Calculations on the gas-phase dissociation SnMeI → SnMe + I with CCSD(T)//ωB97X-D3(BJ) (remark: not checked against measurements) yield a bond dissociation energy at 0 K of 2.74 eV.
With ωB97M-V/SMD//B3LYP-D4, we obtain for the aqueous cleavage of the Ga-P bond of Ga(OH)2(H2O)-PH2 (a cluster model of GaP) by OH⁻ (no further explicit waters, etchant at 1 mol/L, hydrolysis) (remark: this method missed its lab check; the metal has fewer neighbors than in many solids, so may react far more easily than its film; the metal may hold too few waters; with so few waters the separated reactants lie too high, so the etchant seems too reactive; ωB97M-V's barriers on metals are below measured ones) a gas-phase electronic energy component of the Gibbs free energy of activation at 25 °C of 113.2 kJ/mol, a continuum solvation contribution to the Gibbs energy of activation at 25 °C of -14.5 kJ/mol, a ΔZPE‡ at 25 °C of -4.7 kJ/mol, a ΔH<sub>therm</sub> contribution to ΔG‡(25 °C) of -0.6 kJ/mol and a ΔG‡ − ΔH‡ at 25 °C (entropic term, −TΔS‡) of 1.0 kJ/mol.
Calculations on the model's 5 O atoms bonded to one Hf and one Si in the amorphous SiO2 on the channel's upper face in a stack of Si(001) channel with La-doped HfO<sub>2</sub>/SiO<sub>2</sub> as gate dielectric with PBEsol on HSE06 geometries (remark: atoms' shifts narrowly missed their lab check; one small model of the interface) yield a mean O 1s binding energy shift in the initial-state approximation with respect to the average line position within the amorphous SiO<sub>2</sub> on top of the channel of -0.75 eV, a lowest O 1s binding energy shift in the initial-state approximation with respect to the average line position within the amorphous SiO<sub>2</sub> on top of the channel of -1.04 eV and a highest O 1s binding-energy shift in the initial-state approximation, referenced to the average inside the amorphous SiO<sub>2</sub> on top of the channel of -0.41 eV.
With RPBE-D3//r2SCAN+rVV10, we obtain for the SiCl<sub>4</sub>/wurtzite ZnO(10-10) adsorption system, fluorinated surface with 11.9 fluorine atoms/nm² (coverage 0.75 per nm², reacted: split into SiCl3 (on O) and Cl (on Zn), 1 Si-Cl bond opened) (remark: not checked against measurements; the surface is metastable, as it has a lower form; other products may be lower) a reactive chemisorption energy, gas-phase reference (negative = exothermic) of -0.68 eV.
With PBE0-D3(BJ)/SMD//B3LYP-D4, we obtain for the Zr–N bond-breaking step in wet etching of surface-oxidized zirconium nitride by aqueous HF with H<sub>3</sub>O⁺ (ZrF<sub>3</sub>-NHZr(OH)<sub>3</sub> cluster) (pathway with the new ligand coordinating to the metal first, 3 additional explicit waters, preformed etchant complex at 1 mol/L) (remark: this method missed its lab check; the metal has fewer neighbors than in many solids, so may react far more easily than its film; the metal may hold too few waters; ωB97M-V's barriers on metals are below measured ones; forms with a further bridge, which can be much lower, were left out) a maximum Gibbs energy rise from the reactants or any minimum to a later transition state at 25 °C of 59.0 kJ/mol and a decadic logarithm of the Eyring–Polanyi rate per bond in s⁻¹ at 25 °C with the pre-formed etchant complex at 1 mol dm⁻³ of 2.5.
With HSE06 (relaxed in HSE06), we obtain for chlorine substituting for oxygen in amorphous indium gallium oxide with In:Ga = 1:2 (site: O, original coordination: 3 Ga (1.87, 1.88, 2.04 Å), Fermi level: CBM, reference states: ½Cl<sub>2</sub> and ½O<sub>2</sub>) (remark: a learned potential made the glass; not checked against measurements; one site in one model) an E<sub>f</sub> (q = +1) of 2.50 eV and an E<sub>f</sub> (q = -1) of 3.91 eV.
With transition-state theory on ωB97M-V//r2SCAN+rVV10, we obtain for the reaction O-[C3H9Si]* + Mo(MeCp)(CO)2(NO) → O-Mo(CO)2(NO)* + [C3H9Si]MeCp (Mo(MeCp)(CO)2(NO) = dicarbonyl(methylcyclopentadienyl)(nitrosyl)molybdenum) at a full inhibitor layer of (dimethylamino)trimethylsilane (bound by SiMe3(NMe2) + H* → SiC3H9* + C2H7N; 2.7 per nm²), less one molecule per cell, on amorphous Al<sub>2</sub>O<sub>3</sub> with 7.2×10¹⁴ OH/cm² (A = 1.11 nm², P = 10 Pa) (remark: not checked against measurements; one patch of a glass that a learned potential made; the slab has a lower form; with estimated vibrations) a log10 of the site-normalised net rate (s⁻¹) at 150 °C, parallel reactions not considered of -32.9, a log10 of the site-normalised net rate (s⁻¹) at 250 °C, parallel reactions not considered of -27.1 and a log10 of the site-normalised net rate (s⁻¹) at 350 °C, parallel reactions not considered of -23.2.
With B2GP-PLYP-D3(BJ)//ωB97X-D3(BJ), we obtain for the gas-phase ion-pair formation e⁻ + AlMe2(OPh) → AlMe2⁺ + OPh⁻ + e⁻ (remark: not checked against measurements) a thermochemical onset at 0 K of 8.26 eV.
Calculations on the reaction 1/2 Cl2(g) → Cl(surface) on Cl-covered Mo(100) at a coverage of 5.1 Cl atoms/nm², starting from the clean surface (cell area 0.79 nm²) with rev-vdW-DF2//r2SCAN+rVV10 (remark: r2SCAN+rVV10 missed its lab check; a rebuilt layer, which a real surface needn't reach; r2SCAN+rVV10's magnetism here may be an artefact) yield a ΔE<sub>r</sub> averaged over coverage from 0 to this value of -3.16 eV and a mean differential reaction energy over the coverage step from 2.5 per nm² to this coverage of -3.14 eV.
Calculations on the gas-phase dissociation GeClI2 → GeClI + I with B2GP-PLYP-D3(BJ)//ωB97X-D3(BJ) (remark: not checked against measurements) yield a bond dissociation energy at 0 K of 0.99 eV.
With HSE06, we obtain for interstitial hydrogen in amorphous indium zinc oxide (In:Zn = 5:1) (remark: a learned potential made the glass; not checked against measurements; the RPA puts such levels lower in energy; some of its traps are shallow in r2SCAN, and may ionise in a larger cell) a standard deviation over sites of the Fermi level at which charge states +1 and -1 have equal formation energy of 0.22 eV and a σ of ε(+1/-1) over sites, after any downhill hop at each charge of 0.20 eV.
With r2SCAN+rVV10, we obtain for O-covered Al(110) at a coverage of 1.1 O atoms/nm², starting from the clean surface (cell area 0.90 nm²) a Bader charge state (average net charge) of newly added O attached to 3 Al of -1.84 e and a mean O-Al bond length for added O bonded to 3 Al of 1.848 angstrom.
Calculations on a substitutional As impurity at the N site in β-Si<sub>3</sub>N<sub>4</sub> (6h site, CN = 3 (Si), d<sub>avg</sub> = 1.74 Å) with r2SCAN (remark: this charge state isn't settled) yield an arsenic Bader net charge at a total defect charge of -4 of -1.37 e.
With r2SCAN+rVV10, we obtain for wurtzite Al0.75Sc0.25N with Ge on 12.5% of the cation sites and compensating vacancies on 4.17% of the cation sites (stress-free, one quasi-random Al28Sc12Ge6N48 cell) a stiffened longitudinal acoustic velocity along c of 8.69 km s⁻¹.
With rev-vdW-DF2, we obtain for the band of the Ga-O stretch of OH bonded to Ga (mixed with the antisymmetric Ga-N stretch of NH bonded to three Ga; skeletal bend at NH bonded to three Ga; 6 modes per cell) on GaN(10-10) with 1 ML OH atop surface Ga and 1 ML H atop surface N (one per site) (simulation cell of 1.0 nm²) a mean length of the bonds involved in the stretch of 1.843 angstrom.
Calculations on an isolated pair of neutral Cu and Hf atoms (lowest electronic state found) with scalar-relativistic r2SCAN yield an E<sub>HOMO</sub> at R = 0.35 Å of -6.11 eV, an E<sub>HOMO</sub> at R = 0.4 Å of -6.82 eV, an E<sub>HOMO</sub> at R = 0.45 Å of -6.11 eV, an E<sub>HOMO</sub> at R = 0.5 Å of -5.04 eV, an E<sub>HOMO</sub> at R = 0.6 Å of -4.60 eV and an E<sub>HOMO</sub> at R = 0.7 Å of -3.81 eV.